According to r2SCAN+D3(BJ), HfBr2I2 (Cmmm) has a crystallographic density Dx of 5.588 g/cm3, a mean NN distance of 2.667 Å, a lattice constant a of 8.770 Å, a b of 9.886 Å, a c of 4.059 Å and a mean Hf-site bond distance (CN = 6) of 2.767 Å. At the DFT (r2SCAN) level, tetragonal Hg2STe (I-42d, tetragonal) shows an atomic volume of 30.5 Å³/atom. According to DFT-PBEsol, rhombohedral Zr2CoNiSi2 (R-3m, rhombohedral) has a B0 of 146 GPa. At the DFT (r2SCAN) level, rhombohedral Pd6Ga (R-3, rhombohedral) shows an atomic volume of 14.9 Å³/atom.